First-principles data

formula & system & method & remark & result \\
\hline
a parallel bilayer of CdI2-type ZnI2 in AbC BcA stacking & sites lettered from the bottom, anions in capitals & DFT-LDA & not checked against measurements & energy relative to AbC AbC stacking 8.94 meV per unit cell; interlayer spacing between the facing atomic planes 3.428 Å; interlayer shear mode of rigid layers 11.6 cm-1; interlayer breathing mode of rigid layers 23.8 cm-1 \\
vertically stacked bilayer of PtSSe over SnS$_{2}$ (PtSSe ordered Se-Pt-S from below) in AbC BcA stacking & atomic planes listed from the bottom, A/B/C for anions, layers strained to share one in-plane unit cell & r²SCAN+rVV10 & not checked against measurements & energy relative to AbC AbC stacking -8.58 meV per unit cell; interlayer spacing between the facing atomic planes 3.090 Å; electrostatic potential step (vacuum above minus below) -726.4 mV; interlayer shear mode of rigid layers 17.8 cm-1; interlayer breathing mode of rigid layers 30.0 cm-1; electron transfer from the lower layer to the upper -1.15 ×10¹² cm⁻² \\
parallel bilayer of MgCl2 on PtS2 with its upper layer shifted 1/6 of the cell's long diagonal from AbC CaB stacking & strain-matched to a common lattice, stacking letters run upward with anion sites capitalized, AbC AbC falls at 1/3 & r²SCAN+rVV10 & not checked against measurements & energy relative to AbC AbC stacking 35.50 meV per unit cell; interlayer spacing between the facing atomic planes 3.482 Å; electrostatic potential step (vacuum above minus below) 97.5 mV \\
bilayer of PtSSe (S-Pt-Se from the bottom) in AbC BcA stacking & atomic planes listed from the bottom, A/B/C for anions and a/b/c for cations & r²SCAN+rVV10 & not checked against measurements & energy relative to AbC AbC stacking 20.14 meV per unit cell; electrostatic potential step (vacuum above minus below) 1287.6 mV; electron transfer from the lower layer to the upper 5.29 ×10¹² cm⁻² \\
bilayer of BiTeI (I-Bi-Te from the bottom) on BiTeI (Te-Bi-I from the bottom) in AbC CaB stacking & atomic planes listed from the bottom, A/B/C for anions and a/b/c for cations & optB86b-vdW & not checked against measurements; sensitive to the choice of valence shells & energy relative to AbC AbC stacking 83.21 meV per unit cell; interlayer spacing between the facing atomic planes 3.976 Å \\
parallel bilayer of CdI2-type CaCl2 in AbC CaB stacking & atomic planes listed from the bottom, A/B/C for anions and a/b/c for cations & DFT-LDA & not checked against measurements & energy relative to AbC AbC stacking 46.72 meV per unit cell; interlayer spacing between the facing atomic planes 3.539 Å \\